{"compound": "La3PdIn11", "space_group": "P4/mmm", "system": "neutral In vacancy (site 3 of 4), 30-atom cell, from the pure elements", "method": "PET-OMAD-S (machine-learned potential)", "defect formation energy [eV]": 0.90}
{"compound": "MgLa2Pd3As4", "space_group": "P-4m2", "system": "neutral Pd vacancy (4-fold site), 40-atom cell, from the pure elements", "method": "PBEsol", "defect formation energy [eV]": 1.42}
{"compound": "Sc4ZrAg3", "space_group": "P4/mmm", "system": "neutral Ag vacancy defect (14-fold site), vs. pure elements, 32 atoms/cell", "method": "r2SCAN+SOC", "remark": "doubtful: it includes the strain energy of another functional's geometry", "defect formation energy [eV]": 1.45}
{"compound": "CaZnSi", "space_group": "P6_3/mmc", "system": "neutral Zn on the Ca site, vs. pure elements, 24 atoms/cell", "method": "PBEsol", "defect formation energy [eV]": 2.73}